Simulation summary

Q: What does PBEsol ΔSCF on r²SCAN+rVV10 geometries give for an O atom (in a molecule with no bond to the surface; bonded to C; one of 3 alike) of intact adsorbed tricarbonyl(1,3-cyclohexadiene)ruthenium on α-Al2O3 (0001) (hydroxylated, bridging OH: 15.3 nm⁻²) (at a coverage of 0.73/nm²) (remark: its lab check passed, but had no case like this)?
A: The core-level O 1s binding energy (from the vacuum level of the adsorbate-free surface, calibrated to one measured line) is 538.27 eV and the core-level O 1s binding-energy shift (relative to the substrate's own line) is 3.93 eV.

Q: What does r²SCAN ΔSCF on r²SCAN+rVV10 geometries give for an O atom (bonded to H and O; accepting an H bond from O, donating an H bond to O) of intact adsorbed H2O2 on hydroxylated monoclinic HfO2(001), with 7.6 bridging OH per nm² (coverage 0.95 per nm²) (remark: its lab check passed, but had no case like this; less sure, as electrons probably drifted into a level that the hole pulls down)?
A: The core-level O 1s binding energy (from the vacuum level of the adsorbate-free surface, calibrated to one measured line) is 538.45 eV, the core-level O 1s binding-energy shift (relative to the substrate's own line) is 3.15 eV and the final-state (screening) part of the O 1s shift (relative to the substrate's own line) is 0.84 eV.

Task: estimate the r²SCAN ΔSCF on r²SCAN+rVV10 geometries result for a surface O atom (bonded to 2 Ti, and to Al of the adsorbate; 0.1 Å above the adsorbate-free surface's top heavy atom) beside intact adsorbed AlMe3 on pristine anatase TiO2(101) (at a coverage of 0.86/nm²) (remark: its lab check passed, but had no case like this).
Answer: core-level O 1s binding energy (from the vacuum level of the adsorbate-free surface, calibrated to one measured line) 535.88 eV, core-level O 1s binding-energy shift (relative to the substrate's own line) 0.30 eV, initial-state part of the O 1s shift (relative to the substrate's own line) -0.13 eV and final-state (screening) part of the O 1s shift (relative to the substrate's own line) 0.43 eV

Task: estimate the r²SCAN ΔSCF on r²SCAN+rVV10 geometries result for an O atom (in CO; bonded to C, and to 2 Ta of the surface) of the adsorbed product of the step W(CO)5* → W(CO)4* + CO* (earlier: W(CO)6 dissociates at its bond to CO) on pristine Ta(110) (at a coverage of 0.81/nm²) (remark: its lab check passed, but had no case like this; the product may have lower forms).
Answer: core-level O 1s binding energy (from the Fermi level, calibrated to one measured line) 531.52 eV

Task: estimate the PBEsol ΔSCF on r²SCAN+rVV10 geometries result for a surface O atom (bonded to 2 H and Zn; donating 2 H bonds to O; 0.5 Å above the adsorbate-free surface's top heavy atom) beside reacted SiHMe3 (split into C3H9Si (on O) and H (on Zn)) on hydroxylated wurtzite ZnO(0001) (5.6 bridging OH/nm²) (at a coverage of 0.92/nm²) (remark: its lab check passed, but had no case like this; the slab has an unscreened polarization field; the slab's own field lowers the top's lines by roughly 0.2 eV against the substrate's; other products may be lower).
Answer: core-level O 1s binding energy (from the vacuum level of the adsorbate-free surface, calibrated to one measured line) 536.09 eV and core-level O 1s binding-energy shift (relative to the substrate's own line) 2.56 eV

Q: What does HSE06 ΔSCF on r²SCAN+rVV10 geometries give for an O atom (in a molecule with no bond to the surface; bonded to C; accepting an H bond from O) of intact adsorbed butanal on (101)-oriented α-cristobalite SiO2 with surface concentrations of 2.4 × 10¹⁴ OSi(CH3)3/cm² and 2.4 × 10¹⁴ OH/cm² (at a coverage of 0.61/nm²) (remark: its lab check passed, but had no case like this; one of several forms of this termination; at best metastable, as a reacted form is lower; less sure, as electrons probably drifted into a level that the hole pulls down)?
A: The core-level O 1s binding energy (from the vacuum level of the adsorbate-free surface, calibrated to one measured line) is 537.49 eV and the core-level O 1s binding-energy shift (relative to the substrate's own line) is 0.26 eV.

Task: estimate the RPBE ΔSCF on r²SCAN+rVV10 geometries result for an O atom (bonded to C and Ru, and to Ru of the surface; O-C 1.39 Å, O-Ru 2.08 Å, O-surface Ru 2.04 Å) of intact adsorbed Ru(acac)3 on bare Ru(0001) (coverage 0.63 per nm²) (remark: its lab check passed, but had no case like this; partly dissociated, with a bond stretched by over 18%).
Answer: core-level O 1s binding energy (from the Fermi level, calibrated to one measured line) 531.25 eV

Q: What does RPBE ΔSCF on r²SCAN+rVV10 geometries give for a surface O atom (bonded to H, and to Si of the adsorbate; 1.9 Å above the adsorbate-free surface's top heavy atom) beside reacted SiH3(NMe2) (split into C2H7NSi (on Ir and O), H (on Ir) and OH (with O from the slab, with no bond to the surface)) on Ir(111)-(2×2) with 0.25 ML of O in fcc sites (at a coverage of 0.98/nm²) (remark: its lab check passed, but had no case like this; other products may be lower)?
A: The core-level O 1s binding energy (from the Fermi level, calibrated to one measured line) is 531.28 eV.

Q: What does PBEsol ΔSCF on r²SCAN geometries give for an O atom (bonded to 1 Ti at 1.91 Å and 2 Zr at 2.01 to 2.13 Å; 2.5 Å from the defect's centre; 1.9 Å into the orthorhombic Hf0.5Zr0.5O2 from the electrode's outer plane that the polarization points away from) at interstitial O (1.5 Å into the orthorhombic Hf0.5Zr0.5O2 from the electrode's outer plane that the polarization points away from) in a stack of TiN(111)/orthorhombic Hf0.5Zr0.5O2/TiN(111) stack with 5.6 additional O atoms per nm² (remark: atoms' shifts narrowly missed their lab check; one small model of the interface; the oxide has a head-to-head domain wall; includes a wider rearrangement of the stack; atoms move off their sites; the oxide's binding energies are probably too high)?
A: The core-level O 1s binding energy (from the Fermi level, calibrated to one measured line) is 530.26 eV.

Task: estimate the PBEsol ΔSCF on r²SCAN+rVV10 geometries result for a surface O atom (bonded to 2 Zr, and to Hf of the adsorbate; 0.3 Å below the adsorbate-free surface's top heavy atom) beside the adsorbed product of the step O-Hf(NEtMe)3* + H2O → O-Hf(NEtMe)2(OH)* + HNEtMe (earlier: Hf(NEtMe)4 binds at O-H and loses NEtMe as HNEtMe) on hydroxylated monoclinic ZrO2 (001) facet with 7.5 μ-OH groups per nm² (at a coverage of 0.93/nm²) (remark: its lab check passed, but had no case like this; the product may have lower forms).
Answer: core-level O 1s binding energy (from the vacuum level of the adsorbate-free surface, calibrated to one measured line) 535.17 eV and core-level O 1s binding-energy shift (relative to the substrate's own line) 0.04 eV

Task: estimate the r²SCAN ΔSCF on r²SCAN+rVV10 geometries result for an O atom (in C4H10O3P; bonded to P, and to 2 Mo of the surface) of reacted BuPO3H2 (split into C4H10O3P (on Mo) and H (on O)) on Mo(110) surface with a 1/2 ML (2×1) oxygen overlayer in threefold sites (at a coverage of 0.55/nm²) (remark: its lab check passed, but had no case like this; other products may be lower).
Answer: core-level O 1s binding energy (from the Fermi level, calibrated to one measured line) 531.77 eV

Task: estimate the PBEsol ΔSCF on r²SCAN+rVV10 geometries result for an O atom (in C9H9O3Ru; bonded to C; O-C 1.17 Å; one of 2 alike) of the adsorbed product of the step Ru(dmbd)(CO)3 → C9H9O3Ru* + H* (Ru(dmbd)(CO)3 dissociates at a C-H bond of one of the diene's methyls; dmbd = 2,3-dimethylbutadiene) on Pt(111)-(2×2) with 0.25 ML of O in fcc sites (at a coverage of 0.94/nm²) (remark: its lab check passed, but had no case like this; the program warned about the relaxation's electronic state; the product may have lower forms).
Answer: core-level O 1s binding energy (from the Fermi level, calibrated to one measured line) 531.08 eV